Simulation summary

Calculations on NbMnSb in P4/nmm with DFT-r2SCAN yield a density of states within about 0.2 eV of the Fermi level of 0.718 states/eV per atom.
With DFT-PBEsol, we obtain for Li6AsSb in P-6m2 an elastic Debye temperature of 392.0 K.
Calculations on Cs2KRbS6 in Cm with PET-OMAD-S (machine-learned potential) yield a lowest optical phonon at the zone centre (negative if imaginary) of 42.80 cm⁻¹.
Calculations on Pb2Mo2NO5 in P4/mmm with DFT-HSE06 yield a calculated band gap of 0.00 eV.
Calculations on Sc3PtMn2 in P4/mmm with DFT-HSE06 yield a calculated band gap of 0.00 eV.
Calculations on K2SnBr6 (potassium hexabromostannate(IV)) in Fm-3m (at the lattice parameters of K2SnCl6) with DFT-PBEsol yield a mean electron mass of 0.19 m_e.
Calculations on RuIn3 in P4_2/mnm with DFT-HSE06 yield an energy of formation of -0.29 eV/atom.
Calculations on Mg2Pd in Fm-3m with DFT-r2SCAN yield a lowest optical phonon at the zone centre (negative if imaginary) of 193.1 cm⁻¹.
Calculations on lanthanum stannate pyrochlore (uniaxial strain ε = -2% along [001]) with PET-OMAD-S (machine-learned potential) yield an energy relative to the unstrained cell of 3.813 meV/atom and a uniaxial stress, positive in tension of -4.091 GPa.
With HSEsol, we obtain for TiAu4 in I4/m (-1% isotropic strain within the (001) plane) a calculated band gap of 0.00 eV.
With PBEsol+DMFT, we obtain for MnI3 in P63/mcm a calculated band gap of 0.00 eV.
Calculations on Ca2Al2SiGeO8F2 in C2 with DFT-r2SCAN yield a volume of 11.1 Å³/atom.
Calculations on AgNa2Cl3 in P-3m1 (at the lattice parameters of KNa2Cl3) with DFT (LDA) yield a calculated band gap of 2.37 eV.
Calculations on BaLi4Sb2 in R-3m (applied [0001]–[11-20] shear of +6.75%) with DFT-r2SCAN yield an onset of strong absorption (10 per μm) of 1.878 eV, a reflectance at 589 nm of 36.28 %, a refractive index at 589 nm of 3.727, an extinction coefficient at 589 nm of 1.026, a refractive index at 193 nm of 0.948 and an extinction coefficient at 193 nm of 1.889.
With vdW-DF-C09, we obtain for Ti2TaMoGe2 in Pmc2_1 a calculated band gap of 0.00 eV.
Calculations on MnFe2CoNi in Fmm2 (uniaxial strain ε = +1% along [010]) with HSE12s yield a calculated band gap of 0.00 eV.